DFT results

## Al$_{2}$O$_{3}$(0001) (α phase, clean surface), Cl atom (in Cl5Si2; bonded to Si, and to Al of the surface; Cl-Si 2.20 Å, Cl-surface Al 2.51 Å; one of 2 alike) of reacted Si2Cl6 (split into Cl5Si2 (on Al and O) and Cl (on Al)), coverage 0.73 per nm²
PBEsol ΔSCF on r2SCAN+rVV10 geometries results
remark: not checked against measurements; other products may be lower
Cl 2p3/2 binding energy shift relative to Cl bonded to Si in gas-phase Si$_{2}$Cl$_{6}$: -2.08 eV

## (101) surface of α-cristobalite SiO$_{2}$ with a single-silanol density of 4.9 nm⁻², Cl atom (in Cl3H2HfO3Si; bonded to Si; one of 3 alike) of the adsorbed product of the step Hf-O-H* + SiCl4 → Hf-O-SiCl3* + HCl (earlier: HfCl4 binds at O-H and loses Cl as HCl, then H2O replaces the grafted group's Cl with OH, releasing HCl (three times)), coverage 0.61 per nm²
r2SCAN ΔSCF on r2SCAN+rVV10 geometries results
remark: not checked against measurements; the product may have lower forms
Cl 2p3/2 binding energy shift relative to Cl bonded to Si in gas-phase SiCl$_{4}$: -1.04 eV
initial-state Cl 2p3/2 chemical shift referenced to Si-bonded Cl in the free SiCl$_{4}$ molecule: -0.34 eV
electronic relaxation part of the chlorine 2p3/2 XPS shift, referenced to Cl attached to Si in SiCl$_{4}$ vapour: -0.70 eV

## Ru(0001) with a quarter monolayer of atomic oxygen adsorbed at hcp hollows in a (2×2) arrangement, Cl atom (in ClMoO2; bonded to Mo) of reacted MoO2Cl2 (split into ClMoO2 (on O and Ru) and Cl (on Ru)), coverage 0.99 per nm²
RPBE ΔSCF on r2SCAN+rVV10 geometries results
remark: not checked against measurements; other products may be lower
ΔE$_{B}$(Cl 2p3/2) relative to Mo-bonded Cl in MoO$_{2}$Cl$_{2}$ gas with the surface's pre-adsorption work function added: -3.01 eV

## Si(100)-(2×1), with one F on each dimer atom, Cl atom (in Cl3Hf; bonded to Hf; one of 3 alike) of reacted HfCl4 (split into Cl3FHf (with F from the slab, on F) and Cl (on Si)), coverage 0.85 per nm²
HSE06 ΔSCF on r2SCAN+rVV10 geometries results
remark: not checked against measurements; other products may be lower
Cl 2p3/2 binding energy shift relative to Cl bonded to Hf in gas-phase HfCl$_{4}$: -1.28 eV

## bare Ir(111), Cl atom (bonded to 3 Ir of the surface) of the adsorbed product of the step BCl3 → BCl2* + Cl*, coverage 0.98 per nm²
PBEsol ΔSCF on r2SCAN+rVV10 geometries results
remark: not checked against measurements; the product may have lower forms
ΔE$_{B}$(Cl 2p3/2) relative to B-bonded Cl in BCl$_{3}$ gas with the surface's pre-adsorption work function added: -2.34 eV

## clean Mo(110) surface, Cl atom (bonded to 3 Mo of the surface) of the adsorbed product of the step TaCl5 → TaCl4* + Cl*, coverage 0.89 per nm²
r2SCAN ΔSCF on r2SCAN+rVV10 geometries results
remark: not checked against measurements; the product may have lower forms
chemical shift ΔE$_{b}$ of the Cl 2p3/2 photoelectron line against its mean position for the different Ta-bonded Cl atoms in TaCl$_{5}$ vapour, on adding the substrate's work function before adsorption: -2.03 eV
initial-state part of the Cl 2p3/2 shift (relative to Cl bonded to Ta in gaseous TaCl5, the mean over its unlike such atoms, after adding the adsorbate-free surface's work function): 0.52 eV
final-state (screening) part of the Cl 2p3/2 shift (relative to Cl bonded to Ta in gaseous TaCl5, the mean over its unlike such atoms, after adding the adsorbate-free surface's work function): -2.55 eV

## hydroxylated monoclinic HfO2(-111), with 2.3 terminal OH and 2.3 bridging OH per nm², Cl atom (in Cl3Zr; bonded to Zr, and to Hf of the surface; Cl-Zr 2.61 Å, Cl-surface Hf 2.71 Å) of the adsorbed product of the step O-H* + ZrCl4 → O-ZrCl3* + HCl, coverage 0.76 per nm²
r2SCAN ΔSCF on r2SCAN+rVV10 geometries results
remark: not checked against measurements; the product may have lower forms
Cl 2p3/2 binding energy shift relative to Cl bonded to Zr in gas-phase ZrCl$_{4}$: -2.50 eV
initial-state Cl 2p3/2 chemical shift referenced to Zr-bonded Cl in the free ZrCl$_{4}$ molecule: -1.36 eV
electronic relaxation part of the chlorine 2p3/2 XPS shift, referenced to Cl attached to Zr in ZrCl$_{4}$ vapour: -1.14 eV